DFT results

a-In-Ga-O (cation ratio In:Ga = 2:1), O atom (bonded to 4 In; 3.38 Å from the defect) at interstitial H (charge +1; as a hydroxyl; nearest metals In at 2.3 Å, In at 2.6 Å, In at 2.7 Å, In at 2.7 Å and Ga at 3.0 Å) by HSE06 on r2SCAN geometries (remark: such values missed their lab check; a learned potential made the glass) -> ¹⁷O QCC (C_Q) 2.03 MHz
bare Pd(111) surface, surface Pd atom (bonded to 9 Pd, and to C of the adsorbate; 0.1 Å above the adsorbate-free surface's top heavy atom; one of 2 alike) beside intact adsorbed Mo(CO)6, coverage 0.95 per nm² by r2SCAN on r2SCAN+rVV10 geometries (remark: at best metastable, as a reacted form is lower) -> ground-state partial charge on Pd from Bader analysis -0.02 e, Pd Bader charge (core-hole state, incl. hole charge) 0.17 e, CLS_max − CLS_min for Pd 3d5/2 over like atoms (initial state) 0.06 eV
reaction AlH2(iPr-amd)* → AlH(iPr-amd)* + H* on Al-terminated NiAl(100), iPr-amd: N,N'-diisopropylacetamidinate by optB88-vdW//rev-vdW-DF2 (remark: the same calculation in rev-vdW-DF2 missed its lab check; the barrier may be far too high, as the path may not begin at the reactant's lowest pose) -> reaction barrier measured from the adsorbed reactant 0.57 eV, energy of the activated complex relative to the reactant in the gas phase -2.59 eV
fluorinated monoclinic HfO2(001), with 7.6 bridging F per nm², C atom (bonded to 3 C and Ru; one of 2 alike) of intact adsorbed Ru(EtCp)2, coverage 0.95 per nm² by r2SCAN on r2SCAN+rVV10 geometries (remark: one of several forms of this termination; the surface is metastable, as it has a lower form) -> ground-state partial charge on C from Bader analysis -0.06 e, C Bader charge (core-hole state, incl. hole charge) -1.19 e, number of electrons gained by the adsorbate on core-hole formation from Bader analysis, which overestimates the charge transfer 0.07
amorphous GeSe2, one NH3 molecule, at one cell's lowest site, centred 3.22 Å from the nearest atom of the undisturbed glass, closest contact N to Ge 2.15 Å by r2SCAN on r2SCAN+rVV10 geometries (remark: not checked against measurements; a learned potential made the glass; bonds of the glass change) -> insertion energy (from the gas phase, negative when bound) -0.57 eV
substitutional Ag on Al sites at the Σ5 (310)[001] STGB in L1₂ Al<sub>3</sub>Sc, 1.89 solute atoms per nm² by r2SCAN + Landauer transport (remark: this method missed its lab check on pure metals' clean boundaries; may not be converged) -> added area-specific resistance vs. the undoped boundary 0.17 fΩ m², resistance-area product 1.96 fΩ m², mean probability of electron backscattering at the interface 53.1 %, Landauer conductance divided by cross-sectional area 0.2709 ×10¹⁵ S/m²
α-cristobalite SiO<sub>2</sub>(101) with a single-silanol density of 4.9 nm⁻², band of the Si-O stretch of O bonded to B and Si (mixed with the bend of OH bonded to Si; motion of the slab's own bonds; one mode per cell) at the reacting site after the step O-H* + BCl3 → O-BCl2* + HCl, 1.6 nm² cell by r2SCAN+rVV10 (remark: such values missed their lab check in r2SCAN+rVV10; the product may have lower forms) -> harmonic normal-mode frequency 887 cm-1
wurtzite aluminium nitride, hafnium–calcium defect pair (Hf<sub>Al</sub>–Ca<sub>Al</sub>), charge +1, spin 1/2, about C1 symmetry, nucleus: Hf with 4 N at 1.98 to 2.05 Å, part of the defect, 4.74 Å from the atom with the most spin by PBEsol on HSE06 geometries (remark: the isotropic part lacks core polarization) -> isotropic hyperfine coupling constant of ¹⁷⁷Hf 0.03 MHz, dipolar ¹⁷⁷Hf hyperfine coupling constant T (A∥ = a<sub>iso</sub> + 2T) 0.03 MHz
HCO adsorbed on the (211) surface of iridium precovered with 1.6 hfac per nm², 1.82 nm² cell, hfac: hexafluoroacetylacetonate by optB88-vdW//rev-vdW-DF2 (remark: the same calculation in rev-vdW-DF2 missed its lab check on clean surfaces) -> ΔE<sub>form</sub> with CH<sub>4</sub>, H<sub>2</sub>O and H<sub>2</sub> gases as the energy reference 0.57 eV
HfZrO<sub>4</sub> (hafnium zirconate) (space group No. 7), lanthanum–aluminum defect pair (La<sub>Zr</sub>–Al<sub>Zr</sub>), polar orthorhombic phase, Hf and Zr in alternate (001) planes, charge -1, spin 1/2, about C1 symmetry, nucleus: Hf with 7 O at 2.05 to 2.21 Å, 2.21 Å from the atom with the most spin by r2SCAN on HSE06 geometries (remark: this charge is never the stable one) -> spin-up minus spin-down electron count in the atom's Voronoi cell -0.012 electrons
diamond cubic Si (space group Fd-3m), Bi on Si's site next to interstitial Ni, net spin 0 μB at charge +1 and 1 μB at charge 0 by HISS (remark: the pair isn't bound at some charges; depends on the cell's size; such values missed their lab check) -> vertical emission energy for recombination of a conduction band electron with the defect in charge state +1 0.05 eV, vertical optical transition energy for electron ionization at q = 0 0.09 eV, E<sub>em</sub>^vert (h⁺ capture, initial q = 0) 1.33 eV, E<sub>abs</sub> for hole photoemission to the valence band from q = +1 (vertical) 1.37 eV
monoclinic zirconium(IV) oxide, hydrogen–tantalum defect pair (H<sub>i</sub>–Ta<sub>Zr</sub>), charge -1, spin 1/2, about C1 symmetry by r2SCAN on HSE06 geometries -> net spin magnetization summed over all H sites 0.00 electrons, net spin magnetization summed over all O sites 0.23 electrons, net spin magnetization summed over all Ta sites 0.62 electrons, net spin magnetization summed over all Zr sites 0.15 electrons
silicon-doped AlP (F-43m) with a dopant concentration of 3.8×10²⁰ atoms/cm³ (1.56% of the phosphorus replaced), periodic array of neutral dopants, at the undoped r2SCAN lattice, site symmetry -43m, no spin-orbit coupling by LAK on r2SCAN geometries (remark: not checked against measurements; another form is close in energy, and other methods may prefer it; its carriers are neither clearly free nor bound; the valence band edge is ill-defined) -> calculated mean energy of the in-gap dopant band (majority spin, VBM = 0) 0.09 eV, calculated bottom of the majority-spin impurity band in the band gap, measured from the valence band maximum -0.03 eV, calculated highest energy of the dopant-induced gap band in the majority spin channel with respect to the VBM 0.18 eV, occupation of the spin-up (majority) impurity band in the bandgap 100 %, Si contribution to the majority-spin impurity band in the band gap 17 %, weight of the majority-spin in-gap impurity band on the neighbors of Si 12 %
amorphous oxide with a metal composition of In:Ga:Zn = 10:1:1, O atom (bonded to 3 In and 1 Zn; 3.32 Å from the defect) at an O vacancy holding two H (charge +2; as one H on metal and a hydroxyl; the missing O was bonded to 2 Ga and 1 Zn; nearest metals Ga at 1.8 Å, Zn at 1.9 Å, Ga at 2.8 Å, Ga at 3.2 Å and In at 3.5 Å) by r²SCAN (remark: not checked against measurements; a learned potential made the glass; without the cell's charged background, about 0.2 eV higher per unit of positive charge; with the core hole its sign may differ) -> initial-state chemical shift of the O 1s binding energy from its mean in the defect-free film 0.08 eV, initial-state oxygen 1s core-electron binding energy minus that of the same atom without the defect -0.02 eV
bare NiSi(010), in the setting Pnma, whose b is the shortest axis, C atom (bonded to 3 H and C; one of 6 alike) of intact adsorbed SiH2(NHtBu)2, coverage 0.44 per nm² by r2SCAN ΔSCF on r2SCAN+rVV10 geometries (remark: not checked against measurements; the thin slab distorts; the surface is metastable, as it has a lower form; the hole is probably overscreened in this small cell) -> core-level C 1s binding-energy shift (relative to C bonded to 3 H and C in gaseous SiH2(NHtBu)2, after adding the adsorbate-free surface's work function) 0.09 eV, final-state (screening) part of the C 1s shift (relative to C bonded to 3 H and C in gaseous SiH2(NHtBu)2, after adding the adsorbate-free surface's work function) -1.05 eV
amorphous oxide with a metal composition of In:Ga:Zn = 3:1:2, O atom (bonded to 3 In and 1 Zn; 2.91 Å from the defect) at an O vacancy holding one H (charge +1; as H on metal; the missing O was bonded to 3 In and 1 Ga; nearest metals Ga at 1.9 Å, In at 2.2 Å, In at 2.3 Å, In at 2.7 Å and Zn at 3.0 Å) by HSE06 on r2SCAN geometries (remark: such values missed their lab check; a learned potential made the glass) -> ¹⁷O QCC (C_Q) -2.53 MHz
a-In-Zn-O (cation ratio In:Zn = 1:5), Zn atom (bonded to 3 O; to 4 O without the defect; 2.08 Å from the defect) at an O vacancy (charge 0; the missing O was bonded to 1 In and 3 Zn; nearest metals Zn at 1.7 Å, In at 1.8 Å, Zn at 2.1 Å, Zn at 2.2 Å and Zn at 3.2 Å) by LAK on r2SCAN geometries (remark: such values missed their lab check; a learned potential made the glass; includes a lasting rearrangement of the glass; the sign means little, as η is near 1) -> ⁶⁷Zn quadrupolar coupling constant C_Q 20.7 MHz
Ga3AlP4 (space group P-43m), Zr on Ga's site, an ordered alloy by HSE (remark: a charge may not be stable; this method missed its lab check) -> q<sub>min</sub> (lowest stable charge state) -1 e
amorphous Ta<sub>2</sub>O<sub>5</sub> with 4.7 OH groups/nm², surface O atom (bonded to H and Ta, and to Al of the adsorbate; 0.7 Å below the adsorbate-free surface's top heavy atom; one of 2 alike) beside the adsorbed product of the step O-H* + O-AlMe(OiPr)* → (O)2Al(OiPr)* + CH4 (earlier: AlMe2(OiPr) monomer binds at O-H and loses Me as CH4), coverage 0.79 per nm² by r2SCAN ΔSCF on r2SCAN+rVV10 geometries (remark: its lab check passed, but had no case like this; one small patch, and a learned potential made the glass; the surface is metastable, as it has a lower form; the product may have lower forms) -> O 1s binding energy (referenced to the vacuum level of the adsorbate-free surface, calibrated to one measured line) 537.74 eV, O 1s binding energy shift relative to the substrate peak 2.50 eV, initial-state contribution to the substrate-referenced oxygen 1s binding-energy shift 0.83 eV, final-state relaxation term in BE(O 1s) − BE(substrate O 1s) 1.67 eV
β-Si<sub>3</sub>N<sub>4</sub>(0001) with 6.0 NH<sub>2</sub>/nm² and 6.0 NH/nm², band of the antisymmetric N-C stretch of CH3 bonded to N (one mode per cell) at the reacting site after the step N-H* + SiMe2(NMe2)2 → N-SiMe2(NMe2)* + HNMe2, 1.5 nm² cell by GGA-PBEsol (remark: such values missed their lab check in r2SCAN+rVV10; the product may have lower forms) -> harmonic normal-mode frequency 1190 cm-1
amorphous oxide with a metal composition of In:Ga:Zn = 3:2:1, Zn atom (neighbours O at 2.00, 2.05, 2.06 and 2.09 Å; H at 1.70 Å; nearest metal Ga at 3.07 Å; 1.7 Å from the defect) at interstitial H (charge -1; as H on metal; nearest metals Zn at 1.7 Å, Zn at 1.8 Å, Ga at 3.1 Å, Zn at 3.1 Å and Ga at 3.2 Å) by HSE06 ΔSCF on r2SCAN geometries (remark: not checked against measurements; a learned potential made the glass; usually not the lowest form at this charge; without the cell's charged background, about 0.2 eV higher per unit of positive charge) -> ΔE<sub>B</sub>(Zn 2p) with respect to the pristine-film Zn average -0.42 eV
a-In-Ga-O (cation ratio In:Ga = 1:2), O atom (bonded to 1 In and 2 Ga at 1.82 to 2.17 Å), defect-free, quenched sample 3 by HSE06 on r2SCAN geometries (remark: such values missed their lab check; a learned potential made the glass) -> ¹⁷O QCC (C_Q) 4.50 MHz
reaction 0.7234 W(s) + H2O2(g) → 0.04255 W17O47(s) + H2(g) by RPBE//rev-vdW-DF2 (remark: not checked against measurements) -> electronic reaction energy ΔE<sub>r</sub> -4.19 eV, Gibbs free energy of reaction at 200 °C and 1 bar partial pressure of each gas -4.08 eV, Gibbs free energy of reaction at 300 °C and 1 bar partial pressure of each gas -4.02 eV, Gibbs free energy of reaction at 400 °C and 1 bar partial pressure of each gas -3.96 eV
bare Ti(0001), surface Ti atom (bonded to H and 9 Ti; 0.1 Å below the adsorbate-free surface's top heavy atom; one of 2 alike) beside reacted SiMe3Cl (split into C3H7Si (on Ti), 2 × H (on Ti) and Cl (on Ti)), coverage 0.84 per nm² by r2SCAN on r2SCAN+rVV10 geometries (remark: other products may be lower) -> ground-state partial charge on Ti from Bader analysis -0.06 e, Ti Bader charge (core-hole state, incl. hole charge) -0.56 e